Computed values

At the HSE06 level, ordered Hf0.5Zr0.5B2 [P6/mmm] shows a density of electronic states g(E) within roughly 0.2 eV on either side of the Fermi level of 0.076 states/eV per atom.
According to r2SCAN, Mo2RhS2Se4 [P3m1] has a density of electronic states g(E) within roughly 0.2 eV on either side of the Fermi level of 0.263 states/eV per atom.
According to PBEsol, ordered Mo0.625W0.375 [P4/mmm] (with the lattice vectors of Ta5W3) has a density of electronic states g(E) within roughly 0.2 eV on either side of the Fermi level of 0.538 states/eV per atom.
At the LDA level, phi-AgIn2 [I4/mcm] (at 1 GPa) shows a density of electronic states g(E) within roughly 0.2 eV on either side of the Fermi level of 0.399 states/eV per atom.
According to AM05, Ta4ON [I-4m2] has a density of electronic states g(E) within roughly 0.2 eV on either side of the Fermi level of 0.428 states/eV per atom.
According to LDA, Si4CGe3 [Amm2] (P = 6 GPa) has a density of electronic states g(E) within roughly 0.2 eV on either side of the Fermi level of 0.075 states/eV per atom.
At the mBEEF level, GeSiC [P3m1] (-1% uniaxial strain along [0001]) shows a density of electronic states g(E) within roughly 0.2 eV on either side of the Fermi level of 0.169 states/eV per atom.
At the HSE06 level, TiTa2V3C3 [P3m1] shows a density of electronic states g(E) within roughly 0.2 eV on either side of the Fermi level of 0.396 states/eV per atom.
At the GFN1-xTB (tight binding) level, Si3CGe2 [I-4m2] (-3.6% uniaxial strain parallel to [110]) shows a density of electronic states g(E) within roughly 0.2 eV on either side of the Fermi level of 0.074 states/eV per atom, a strain-induced change in total energy of 7.691 meV per atom and a uniaxial stress (tension positive) of -3.493 GPa.
At the HSE06 level, SrCoCu2O4 [P4/mmm] (remark: doubtful: the cells may be in different spin or electronic states, so their differences needn't come from the stated change) shows a density of electronic states g(E) within roughly 0.2 eV on either side of the Fermi level of 0.179 states/eV per atom, a spin polarization around the Fermi energy of 36.61 % and a max. atomic spin moment m_s of 2.031 μ_B.
According to r2SCAN, In2AlGaN2Sb2 [Pm] has a density of electronic states g(E) within roughly 0.2 eV on either side of the Fermi level of 0.166 states/eV per atom.
According to PBEsol, Ta3W5 [Im-3m] has a density of electronic states g(E) within roughly 0.2 eV on either side of the Fermi level of 0.473 states/eV per atom, a Hill-averaged shear modulus G_H of 110.0 GPa, a Young's modulus (Voigt–Reuss–Hill average) of 291.7 GPa, a second-order elastic constant C11 of 445.8 GPa, a second-order elastic constant C12 of 196.2 GPa and a second-order elastic constant C44 of 101.1 GPa.
At the r2SCAN+SOC level, Ti2TaMo3 [Cmmm] shows a density of electronic states g(E) within roughly 0.2 eV on either side of the Fermi level of 1.456 states/eV per atom.
At the PBEsol level, TiMnRhPb [F-43m] shows a density of electronic states g(E) within roughly 0.2 eV on either side of the Fermi level of 0.419 states/eV per atom, an avg. Fermi velocity v_F of 1.531 10⁵ m/s, a Hill-averaged shear modulus G_H of 75.57 GPa, a Young's modulus (Voigt–Reuss–Hill average) of 200.0 GPa, a second-order elastic constant C11 of 277.6 GPa and a second-order elastic constant C12 of 144.5 GPa.
At the r2SCAN+D3(BJ)-ATM level, RhPdZnGe [P4mm] shows a density of electronic states g(E) within roughly 0.2 eV on either side of the Fermi level of 0.480 states/eV per atom, an avg. Fermi velocity v_F of 4.119 10⁵ m/s, a directionally averaged bare plasma frequency of 4.632 eV, a basal-plane Drude plasma energy ħω_p of 5.083 eV, a c-axis unscreened plasma energy of 3.562 eV and a direction-averaged ρλ of 12.51 10⁻¹⁶ Ω m².
According to PBEsol, CaCuF6 [R-3] (+1.6% (0001) biaxial strain, out-of-plane dimension fixed) (remark: doubtful: the average over energy may be far from the value at the Fermi level itself, and can even change the other way) has a density of electronic states g(E) within roughly 0.2 eV on either side of the Fermi level of 0.665 states/eV per atom.
At the WC level, La2Pt [I4/mcm] (on the lattice of La2Ni) shows a density of electronic states g(E) within roughly 0.2 eV on either side of the Fermi level of 1.118 states/eV per atom.
At the PBEsol level, SrPdZnGa [R3m] shows a density of electronic states g(E) within roughly 0.2 eV on either side of the Fermi level of 0.490 states/eV per atom, an avg. Fermi velocity v_F of 5.131 10⁵ m/s, a Hill-averaged shear modulus G_H of 22.61 GPa, a Young's modulus (Voigt–Reuss–Hill average) of 60.10 GPa, a second-order elastic constant C11 of 125.7 GPa and a second-order elastic constant C12 of 68.45 GPa.
At the vdW-DF3-opt1 level, TiRhPdCu [Pmmm] shows a density of electronic states g(E) within roughly 0.2 eV on either side of the Fermi level of 0.252 states/eV per atom and an avg. Fermi velocity v_F of 3.393 10⁵ m/s.
According to revTPSS, LuRuZn2 [I4/mmm] has a density of electronic states g(E) within roughly 0.2 eV on either side of the Fermi level of 0.378 states/eV per atom and an avg. Fermi velocity v_F of 6.062 10⁵ m/s.
At the PBEsol level, Nb2CrMn [Fm-3m] shows a density of electronic states g(E) within roughly 0.2 eV on either side of the Fermi level of 0.799 states/eV per atom, a Hill-averaged shear modulus G_H of 86.00 GPa, a Young's modulus (Voigt–Reuss–Hill average) of 229.6 GPa, a second-order elastic constant C11 of 421.5 GPa, a second-order elastic constant C12 of 136.5 GPa and a second-order elastic constant C44 of 60.56 GPa.
At the PBEsol level, TaNbCo3Ag [R3m] shows a density of electronic states g(E) within roughly 0.2 eV on either side of the Fermi level of 1.206 states/eV per atom.
According to PBEsol, RuCu2Ag [F-43m] has a density of electronic states g(E) within roughly 0.2 eV on either side of the Fermi level of 1.232 states/eV per atom, an avg. Fermi velocity v_F of 1.576 10⁵ m/s, a spin polarization around the Fermi energy of -67.98 % and a max. atomic spin moment m_s of 1.155 μ_B.
According to r2SCAN+D3(BJ), Y3AgGa2 [P4/mmm] (with the lattice vectors of Sc3AgGa2) has a density of electronic states g(E) within roughly 0.2 eV on either side of the Fermi level of 0.598 states/eV per atom.